| compound | space group | case | theory | remark | γ_surf [J/m²] |
|---|---|---|---|---|---|
| VMo4 | R-3m | (0001) surface, 17.9 Å film | mBEEF | doubtful: it includes the strain energy of another functional's geometry | 3.19 |
| PtRu6(100) | C2/m, no. 12 | 8.8 Å film | DFT (PBEsol) | - | 3.06 |
| Cd2KCsSb2(11-20) | P-3m1, no. 164 | 9.6 Å film | PET-MAD-S 1.6 (machine-learned potential) | - | 0.41 |
| Rb2TeSe2(110) | Cmc2_1, no. 36 | 6.3 Å film | r2SCAN meta-GGA | - | 0.20 |
| Ru2VMg(110) | P4/mmm, no. 123 | 8.4 Å film | HSE06 hybrid DFT | doubtful: it includes the strain energy of another functional's geometry | 2.50 |
| ZnAgPO4(100) | I-4, no. 82 | 7.7 Å film | r2SCAN meta-GGA | - | 0.64 |
| Au8ZnAl2 | P-1 | (100) surface, 9.0 Å film | HSE06 hybrid DFT | doubtful: it includes the strain energy of another functional's geometry | 0.95 |
| Zn2CuPd6(100) | Fmmm, no. 69 | 6.0 Å film | DFT (PBEsol) | - | 1.80 |
| β-Nb2C | P-31m | (11-20) surface, 5.4 Å film | r2SCAN meta-GGA | - | 3.32 |
| Pd2AgSn | Fm-3m | (110) surface, 6.8 Å film | r2SCAN meta-GGA | - | 1.05 |
| K2Li3Br5 | C2/m | (010) surface, 4.2 Å film | DFT (PBEsol) | - | 0.18 |
| ScSbO4(001) | P2_1/c, no. 14 | 10.5 Å film | r2SCAN meta-GGA | - | 1.54 |
| Zn2MgSSe2(11-20) | P3m1, no. 156 | 4.0 Å film | DFT (PBEsol) | - | 0.36 |
| AuNiPd2(110) | P4/mmm, no. 123 | 5.9 Å film | r2SCAN meta-GGA | - | 1.57 |
| YSc2Pd3 | P4/mmm | (110) surface, 4.7 Å film | r2SCAN+D3(BJ) | - | 1.42 |
| YH2Cl(11-20) | P6/mmm, no. 191 | 7.6 Å film | DFT (PBEsol) | - | 0.55 |
| Sn4Co(100) | P4/nbm, no. 125 | 12.4 Å film | SevenNet-0 (machine-learned potential) | - | 0.56 |
| Heusler InCu2Y(110) | - | 9.2 Å film | r2SCAN meta-GGA | doubtful: the cells may differ in a second way, such as a distortion that only some of them made, so their differences needn't come from the stated change | 1.29 |
| SnInI3(001) | C2/m, no. 12 | 11.6 Å film | DFT-LDA | doubtful: it includes the strain energy of another functional's geometry | 0.12 |
| Ba2GeO2S2(010) | P2_1/m, no. 11 | 12.2 Å film | r2SCAN+D3(BJ) | - | 0.63 |
| FeYSi(100) | P4/nmm, no. 129 | 12.0 Å film | AM05 | doubtful: it includes the strain energy of another functional's geometry | 1.99 |
| HgBeS2(11-20) | R3m, no. 160 | 3.7 Å film | r2SCAN meta-GGA | - | 0.14 |
| Rh2O3(II)-type Ga2O3(100) | - | 3.7 Å film | HSE06 hybrid DFT | - | 1.28 |
| B20 CrGe | P213 | (001) surface, 9.4 Å film | SevenNet-0 (machine-learned potential) | - | 1.11 |
| LaRhAgGa2 | P4/nmm | (100) surface, 6.5 Å film | r2SCAN+D3(BJ)-ATM+SOC | doubtful: it includes the strain energy of another functional's geometry | 1.36 |
| BaIrO3 | P63mc | (10-10) surface, 9.9 Å film | HSE06 hybrid DFT | doubtful: it includes the strain energy of another functional's geometry | 0.44 |
| tetragonal YNbO4 | I41/a | (101) surface, 14.0 Å film | HSE12s | doubtful: it includes the strain energy of another functional's geometry | 1.18 |
| CuCo3(110) | P4/mmm, no. 123 | 3.5 Å film | r2SCAN meta-GGA | doubtful: it includes the strain energy of another functional's geometry | 2.24 |
| LiRbTeCl6(11-20) | P312, no. 149 | 9.9 Å film | PET-OMat-S (machine-learned potential) | - | 0.20 |
| CoScGe(10-10) | P-62m, no. 189 | 11.0 Å film | MACE-MPA-0 (machine-learned potential) | - | 1.80 |
| CuScBaTe3(001) | P2_1/m, no. 11 | 9.2 Å film | AM05 | doubtful: it includes the strain energy of another functional's geometry | 0.33 |
| CuAg2Mg(100) | I4/mmm, no. 139 | 6.0 Å film | PET-MAD-S 1.6 (machine-learned potential) | - | 1.14 |